DFT results

Crystal  Symmetry  System  Method  Remark  ΔEf [eV]
ordered Si₀.₅Ge₀.₃Sn₀.₂  Cm  neutral missing Si atom (site 1 of 5), 30-atom supercell, elemental reference states  optB88-vdW  doubtful: it includes the strain energy of another functional's geometry  1.82
TaWSe₂Te₂  P3m1  neutral Se-on-Te antisite (site 4 of 4), 36-atom supercell, elemental reference states  SCAN+rVV10  doubtful: it includes the strain energy of another functional's geometry  -0.65
TaNiGe  P6̄2m  neutral missing Ge atom (next to 3 Ni and 6 Ta), 27-atom supercell, elemental reference states  r²SCAN-L  doubtful: it includes the strain energy of another functional's geometry  1.74
Hf₃GaN₂  P6₃/mmc  neutral C interstitial defect, 48-atom supercell, elemental reference states  hybrid DFT (HSE06)  doubtful: it includes the strain energy of another functional's geometry  2.38
BaPt₂Sb₂  C2/m  neutral missing Pt atom (next to 1 Pt and 4 Sb), 40-atom supercell, elemental reference states  DFT (PBEsol)  -  0.62
Ga2Al2AsSb3  Pmm2  neutral Al vacancy, 32-atom cell, from the pure elements  DFT (LDA)  doubtful: it includes the strain energy of another functional's geometry  3.02
Ba₂MgAg₂  P4/mbm  neutral missing Mg atom, 30-atom supercell, elemental reference states  DFT (r2SCAN)  -  0.44
YCu₃Ga₂  P6₃/mmc  neutral missing Cu atom (12-fold site), 36-atom supercell, elemental reference states  PET-MAD-S 1.6 (machine-learned potential)  -  1.28
KGeCl₃ (potassium germanium chloride)  P1̄  neutral missing Cl atom (4-fold site), 30-atom supercell, elemental reference states  PET-OMat-S+D3(BJ) (machine-learned potential)  -  3.05
Ti2PtPdGe2  Pm  neutral Ge vacancy (site 6 of 8), 48-atom cell, from the pure elements  PET-OMat-S (machine-learned potential)  -  3.46
PdNi₇  Fm3̄m  neutral Ni-on-Pd antisite, 32-atom supercell, Ni-rich conditions  DFT (PBEsol)  -  0.05
Rb2NaLiTe2  P-4m2  neutral Li vacancy, 24-atom cell, from the pure elements  SevenNet-l3i5 (machine-learned potential)  -  1.67